{"compound": "amorphous InGaZnO4 of low density (5.24 g/cm³)", "system": "O atom (bonded to 2 In and 1 Zn at 1.91 to 2.13 Å), defect-free, quenched sample 8", "method": "LAK on r²SCAN geometries", "remark": "such values missed their lab check; a learned potential made the glass", "¹⁷O NMR quadrupolar coupling parameter C_Q [MHz]": 2.35}
{"compound": "amorphous ternary oxide containing indium and gallium in a mole ratio of 1 to 1", "system": "O atom (bonded to 3 In; to 3 In and 1 Ga without the defect; 3.04 Å from the defect) at an O vacancy holding one H (charge -1; as H on metal; the missing O was bonded to 4 In; nearest metals In at 2.1 Å, In at 2.3 Å, In at 2.3 Å, In at 2.6 Å and Ga at 3.1 Å)", "method": "LAK on r²SCAN geometries", "remark": "such values missed their lab check; a learned potential made the glass; it may ionize in a larger cell; metals trap two of the electrons, and in HSE06 such forms are almost never as stable as charge +1", "¹⁷O NMR quadrupolar coupling parameter C_Q [MHz]": 3.71}
{"compound": "amorphous InGaZnO_x (In/Ga/Zn molar ratio 5/1/3)", "system": "O atom (bonded to 1 In, 2 Ga and 1 Zn at 1.83 to 2.32 Å), pristine structure from quench run 1", "method": "r²SCAN with semicore states", "remark": "such values missed their lab check; a learned potential made the glass", "¹⁷O NMR quadrupolar coupling parameter C_Q [MHz]": 2.99}
{"compound": "amorphous InGaZnO_x (In/Ga/Zn molar ratio 5/1/6)", "system": "O atom (bonded to 2 In and 2 Zn at 1.99 to 2.36 Å), pristine structure from quench run 4", "method": "r2SCAN", "remark": "such values missed their lab check; a learned potential made the glass", "¹⁷O NMR quadrupolar coupling parameter C_Q [MHz]": 3.20, "quadrupole asymmetry parameter η": 0.56}
{"compound": "amorphous ternary oxide containing indium and gallium in a mole ratio of 3 to 1", "system": "O atom (bonded to 3 In; to 4 In without the defect; 2.81 Å from the defect) at an O vacancy (charge +2; the missing O was bonded to 3 In; nearest metals In at 2.2 Å, In at 2.3 Å, In at 2.3 Å, In at 3.6 Å and In at 3.6 Å)", "method": "LAK on r²SCAN geometries", "remark": "such values missed their lab check; a learned potential made the glass; the sign means little, as η is near 1", "¹⁷O NMR quadrupolar coupling parameter C_Q [MHz]": 3.55}
{"compound": "amorphous InGaZnO_x (In/Ga/Zn molar ratio 4/1/1)", "system": "O atom (bonded to 3 In and 1 Zn; 3.22 Å from the defect) at an O vacancy holding one H (charge +1; as H on metal; the missing O was bonded to 2 In, 1 Ga and 1 Zn; nearest metals In at 2.1 Å, Ga at 2.1 Å, In at 2.2 Å, Zn at 2.4 Å and Zn at 3.4 Å)", "method": "HSE06 on r²SCAN geometries", "remark": "such values missed their lab check; a learned potential made the glass", "¹⁷O NMR quadrupolar coupling parameter C_Q [MHz]": -3.64}
{"compound": "amorphous InGaZnO_x (In/Ga/Zn molar ratio 2/2/1)", "system": "O atom (bonded to 1 In, 1 Ga and 1 Zn at 1.81 to 2.15 Å), pristine structure from quench run 3", "method": "r²SCAN with semicore states", "remark": "such values missed their lab check; a learned potential made the glass", "¹⁷O NMR quadrupolar coupling parameter C_Q [MHz]": 5.92}
{"compound": "amorphous InGaZnO_x (In/Ga/Zn molar ratio 2/1/2)", "system": "O atom (bonded to 1 In and 3 Zn; 3.73 Å from the defect) at interstitial H (charge +1; as a hydroxyl; nearest metals Ga at 2.3 Å, Ga at 2.3 Å, Zn at 2.7 Å, In at 2.8 Å and Zn at 3.0 Å)", "method": "r2SCAN", "remark": "such values missed their lab check; a learned potential made the glass", "¹⁷O NMR quadrupolar coupling parameter C_Q [MHz]": -3.42, "quadrupole asymmetry parameter η": 0.37}